First-principles data

monoclinic In$_2$GaBN$_4$ in Pm
functional: DFT-LDA
calculated smallest direct gap: 0.755 eV

cubic RbHgF$_3$ in Pm$\bar{3}$m, +3% biaxial strain in the (001) plane, other dimensions held
functional: GGA-PBE
mean in-plane stress, positive in tension: 2.888 GPa

orthorhombic ScSbSe$_3$ in Pnma
functional: DFT-LDA
calculated band gap: 0.90 eV

cubic AuLi$_3$ in Pm$\bar{3}$m
functional: GGA-PBEsol
density of states within about 0.2 eV of the Fermi level: 0.326 states/eV per atom
shear modulus (Hill average): 17.02 GPa
Young's modulus (Hill average): 44.20 GPa
elastic constant C11: 50.09 GPa
elastic constant C12: 29.81 GPa
elastic constant C44: 24.08 GPa

BaAu2PAs in I4mm
functional: GGA-PBE
density of states within about 0.2 eV of the Fermi level: 0.230 states/eV per atom

4H-Ge in P63/mmc, -1% biaxial strain in the (0001) plane
functional: PW91
remark: without LO-TO splitting
top optical phonon: 281 cm⁻¹
experimental value: unstrained Ge (diamond type, Fd-3m): highest zone-centre phonon 301 cm⁻¹ (Raman scattering)

Bi2SSeTe, atomically thin sheet, strained -0.75% along both in-plane axes
functional: r²SCAN
calculated band gap: 1.61 eV

monoclinic TiMo$_2$NiGe$_8$ in Pm
functional: GGA-PBE
shortest distance from Ti to its first shell of neighbours: 2.617 Å
longest distance from Ti to its first shell of neighbours: 2.755 Å

Sc2GeHfO6 in R-3, at 3 GPa
functional: GGA-PBEsol
calculated band gap: 2.43 eV

hexagonal AuGaTe$_2$ in P$\bar{6}$m2
functional: DFT-LDA
density of states within about 0.4 eV of the Fermi level: 0.467 states/eV per atom

trigonal Ca$_2$NH in P$\bar{3}$m1, +4.5% shear strain between [11-20] and [1-100]
functional: HSE06@PBE
calculated band gap: 2.62 eV

monoclinic ordered Sc$_{0.25}$In$_{0.5}$Ga$_{0.25}$N in Cm, at 2.5 GPa
functional: GGA-PBEsol
calculated smallest direct gap: 1.057 eV

monoclinic CuInMn$_2$O$_6$ in C2/c
functional: PBE+U
largest spin moment on one atom: 3.820 μB

rhombohedral KSbO$_2$ in R$\bar{3}$m
functional: RPBE
remark: without LO-TO splitting
top optical phonon: 374 cm⁻¹

tetragonal MgFe$_2$O$_4$ in I4$_1$/amd, -2.4% uniaxial strain along [100]
functional: GGA-PBEsol
net moment: 0.01 μB per atom
experimental value: unstrained MgFe2O4 (spinel, Fd-3m): saturation moment per atom 0.157 μB (extrapolated to 0 K)

tetragonal NaBaHfBiO$_6$ in P4/nmm
functional: GGA-PBE
energy of formation: -2.24 eV per atom

orthorhombic ordered Sn$_{0.125}$Si$_{0.375}$Ge$_{0.5}$ in Amm2
functional: TASK
calculated smallest direct gap: 0.726 eV

ilmenite-type LiNbO3 in R-3, +2.4% biaxial strain in the (10-10) plane, other dimensions held
functional: GGA-PBEsol
mean distance to the nearest neighbour: 1.948 Å
shortest distance from Nb to its first shell of neighbours: 1.889 Å
longest distance from Nb to its first shell of neighbours: 2.143 Å

orthorhombic W$_2$MoSi$_6$ in Fmmm
functional: GGA-PBEsol
longest distance from Mo to its first shell of neighbours: 2.618 Å

tetragonal Cu$_{10}$Hg$_2$Sb$_4$S$_{13}$ in I$\bar{4}$2m
functional: GGA-PBEsol
lattice constant a: 10.29 Å
lattice constant c: 10.65 Å
density: 5.718 g/cm³
mean distance to the nearest neighbour: 2.298 Å
shortest distance from Cu to its first shell of neighbours: 2.229 Å
longest distance from Cu to its first shell of neighbours: 2.286 Å

monoclinic AgAsSSe in P2$_1$/m
functional: GGA-PBEsol
mean distance from the As site to its 6 nearest neighbours: 2.647 Å

rhombohedral Ga$_3$ScO$_6$ in R32
functional: GGA-PBEsol
mean electron mass: 0.31 electron masses

orthorhombic ZrVSi$_2$ in Pmc2$_1$
functional: PET-MAD-S 1.6 (machine-learned potential)
lowest optical phonon at the zone centre (negative if imaginary): 136.9 cm⁻¹

orthorhombic ordered W$_{0.5}$Mo$_{0.5}$S$_{0.5}$Se$_{1.5}$ in Pmn2$_1$
functional: PBE+D3(BJ)
remark: doubtful
mean electron mass: 0.51 electron masses

monoclinic Au$_3$CuSn$_4$ in P2/m, -2.4% biaxial strain in the (010) plane
functional: PBE+D3
calculated band gap: 0.00 eV

tetragonal CdCo$_2$O$_3$ in I$\bar{4}$m2
functional: GGA-PBE
remark: not the ground state
volume: 13.3 Å³ per atom

tetragonal Ba$_2$PbHfO$_6$ in P4/mmm
functional: SevenNet-0+D3(BJ) (machine-learned potential)
lowest optical phonon at the zone centre (negative if imaginary): 73.80 cm⁻¹

GaTe, 2D sheet, +0.8% biaxial strain in its plane
functional: DFT-LDA
electron affinity: 3.99 eV

trigonal HfSnS$_3$Se in P3m1, -1.2% uniaxial strain along [1-100]
functional: rev-vdW-DF2
lattice constant a: 3.654 Å
lattice constant c: 11.94 Å
density: 5.639 g/cm³
mean distance to the nearest neighbour: 2.578 Å
shortest distance from S to its first shell of neighbours: 2.538 Å
longest distance from S to its first shell of neighbours: 2.594 Å

rhombohedral ordered Sn$_{0.1}$Si$_{0.4}$Ge$_{0.5}$ in R3m, +2% biaxial strain in the (0001) plane
functional: GGA-PBEsol
strain normal to the (0001) plane: -0.832 %

trigonal ordered In$_{0.25}$Ga$_{0.25}$Al$_{0.5}$N in P3m1
functional: GGA-PBEsol
hole mass (harmonic mean over directions): 0.740 m_e

tetragonal MgSnO$_2$ in P4mm
functional: r²SCAN
remark: doubtful: it includes the strain energy of another functional's geometry
energy of formation: -1.89 eV per atom